With r2SCAN meta-GGA, we obtain for the (10-11) ordered Sc0.5Al0.5ZrN surface (space group P6_3/mmc) a surface energy γ of 1.72 J/m².
With r²SCAN+rVV10, we obtain for CaHg2Cd2O5HCl (space group C2/m) a ΔHf of -1.33 eV atom⁻¹.
With RPBE against the same structure relaxed again, we obtain for bismuth sulfoiodide (BiSI) (space group P-3m1) (compare: structure) a RPBE energy above the lower-energy polymorph in the attempt's report of 15 meV per atom.
Calculations on the (001) surface of FePd (space group P4/mmm) with r2SCAN meta-GGA yield a surface energy γ of 1.69 J/m².